- wurtzite-stannite ZnAg₂SiS₄, at 300 K: r2SCAN frequency ω at which the normalized cumulative κL of 100 nm grains reaches 50% 35 cm⁻¹, frequency ω at which the normalized cumulative κL of 100 nm grains reaches 90% 120 cm⁻¹
- Ca8Bi3Sb3 [C2], at 600 K: r²SCAN+rVV10 frequency ω at which the normalized cumulative κL of 100 nm grains reaches 50% 32 cm⁻¹, frequency ω at which the normalized cumulative κL of 100 nm grains reaches 90% 76 cm⁻¹
- Na₂CN₂ [#12], at 300 K: r2SCAN frequency ω at which the normalized cumulative κL of 100 nm grains reaches 50% 130 cm⁻¹, frequency ω at which the normalized cumulative κL of 100 nm grains reaches 90% 212 cm⁻¹
- Ta₂Zn₄O₉ [#165], at 300 K: r2SCAN frequency ω at which the normalized cumulative κL of 100 nm grains reaches 50% 63 cm⁻¹, frequency ω at which the normalized cumulative κL of 100 nm grains reaches 90% 270 cm⁻¹
- α-Ge₃N₄, at 600 K: r2SCAN frequency ω at which the normalized cumulative κL of 100 nm grains reaches 50% 113 cm⁻¹, frequency ω at which the normalized cumulative κL of 100 nm grains reaches 90% 280 cm⁻¹
- FeMg₇Si₄O₁₆ [#2], at 600 K: r²SCAN+U frequency ω at which the normalized cumulative κL of 100 nm grains reaches 50% 115 cm⁻¹, frequency ω at which the normalized cumulative κL of 100 nm grains reaches 90% 344 cm⁻¹
- Gd₂SiO₄Te [#57], at 300 K: r2SCAN frequency ω at which the normalized cumulative κL of 100 nm grains reaches 50% 66 cm⁻¹, frequency ω at which the normalized cumulative κL of 100 nm grains reaches 90% 248 cm⁻¹
- Cu2MgO4 [R3m], at 600 K: r2SCAN frequency ω at which the normalized cumulative κL of 100 nm grains reaches 50% 86 cm⁻¹, frequency ω at which the normalized cumulative κL of 100 nm grains reaches 90% 223 cm⁻¹